Q: What does rev-vdW-DF2 give for loss of one H atom from adsorbed CH2C to the surface, forming CHC* and H*, on Si-terminated MoSi2(112) in the tetragonal phase?
A: The d(C–H) at the transition state for the bond being cleaved is 1.77 Å, the ν‡ (magnitude of the imaginary frequency, fixed slab) is 753 cm-1, the net atomic Bader charges summed over the adsorbate in the transition state is -2.12 e and the ZPE correction to Ea,fwd is -0.17 eV.

Q: What does LAK on r²SCAN geometries give for interstitial H (charge 0; as H on metal; nearest metals Zn at 1.6 Å, Zn at 1.8 Å, In at 2.7 Å, Zn at 2.9 Å and Zn at 2.9 Å) in amorphous In-Zn oxide (In:Zn = 1:5) (remark: not checked against measurements; a learned potential made the glass; the structure isn't a minimum in HSE06; this form is never the stable one in HSE06)?
A: The standard deviation of the full EPR spectrum due to In, Ga and H hyperfine splittings is 13.8 mT, the root-mean-square width of the entire electron spin resonance spectrum arising from indium, gallium and hydrogen hyperfine interactions (neglecting the nucleus that broadens it most) is 7.9 mT and the spin PR (fraction of the ~150-atom supercell) is 0.070.

Q: What does optB88-vdW//rev-vdW-DF2 give for adsorbed cyclo[C(CH2)CHCHCHCH] on the Ni-terminated δ-Ni2Si(100) surface (axes b < a < c) (remark: the same calculation in rev-vdW-DF2 missed its lab check on binding energies)?
A: The ΔG_ads (harmonic approximation, 200 °C, 10 Pa) is -1.23 eV, the ΔG_ads (harmonic approximation, 300 °C, 10 Pa) is -0.95 eV and the ΔG_ads (harmonic approximation, 400 °C, 10 Pa) is -0.67 eV.

Task: estimate the RPBE//rev-vdW-DF2 result for the reaction NH2* + O* → NH* + OH* on Si-terminated Mo3Si(110) (remark: not checked against measurements).
Answer: surface reaction energy ΔE, each adsorbate in its own cell 0.23 eV